Formula & Symmetry & System & Theory & Remark & Result \\
\hline
LiLa2FeO6 & R-3, #148 & Ti at the Fe position (Ti_{Fe}), 1 in every 4 substituted & r2SCAN+rVV10 & not the ground state; doubtful: the moment doesn't fit the electron count, so bands are partly filled on this k-mesh & total magnetic moment per cell 8.593 μB; maximum site-projected spin moment 2.457 μB \\
RbCdCO3F & P-6c2, #188 & Cs at the Rb position (Cs_{Rb}), 1 in every 6 substituted & optB88-vdW & doubtful: it includes the strain energy of another functional's geometry & substitution energy 0.04 eV \\
(001)-oriented Ru5AuGa6 surface & Immm, #71 & 19.1 Å thick film & optB86b-vdW & - & near-Fermi-level density of states (DOS, window half-width ≈ 0.2 eV) 0.606 states/eV per atom \\
LaCr4Al8 & C2/m, #12 & - & PBEsol & - & lattice parameter a 10.27 angstrom; lattice parameter b 8.986 angstrom; c lattice constant 4.984 angstrom \\
RhAu8 & I4/mmm & - & r²SCAN & - & near-Fermi-level density of states (DOS, window half-width ≈ 0.2 eV) 0.468 states/eV per atom \\
Nb5Mo4Cu & P4/mmm & (101) surface, 9.4 Å film & MACE-MPA-0 (machine-learned potential) & - & surface energy γ 2.70 J m-2 \\
Y2HfGa2 & P4/mbm, #127 & - & PBEsol & - & second-order elastic constant C44 66.94 GPa; Poisson's ratio (Hill) 0.235; longitudinal wave velocity of the polycrystalline aggregate 4.609 km s⁻¹; aggregate shear-wave velocity VS 2.714 km s⁻¹; θD from the mean sound velocity 317.2 K \\
WTi2VO8 & Cmmm, #65 & neutral W antisite on the Ti site (W_{Ti}), 24 atoms per supercell & PBEsol & not the ground state & near-Fermi-level density of states (DOS, window half-width ≈ 0.4 eV) 0.430 states/eV per atom; electron spin polarization in an energy window around EF 23.94 %; total magnetic moment per cell 2.831 μB; maximum site-projected spin moment 1.503 μB \\
TaIr & I41/amd, #141 & Ti at the Ta position (Ti_{Ta}), 1 in every 18 substituted & mBEEF & doubtful: it includes the strain energy of another functional's geometry & substitution energy -0.66 eV \\
LiAgGa2Se4 & I-4, #82 & neutral Ga monovacancy (V_{Ga}) (site 2 of 2), vs. pure elements, 32 atoms/cell & LDA & doubtful: it includes the strain energy of another functional's geometry & E_form 4.25 eV \\
Ta2CrCo3 & R-3m, #166 & Mn at the Co position (Mn_{Co}), 1 in every 12 substituted & HSE06 & - & substitution energy 1.16 eV \\
SiGe & P4122, #91 & neutral Si antisite on the Ge site (Si_{Ge}), 64 atoms per supercell & r²SCAN & - & average nearest-neighbor outward relaxation at the defect site -0.037 angstrom; maximum displacement of a host atom from its unrelaxed position 0.037 angstrom \\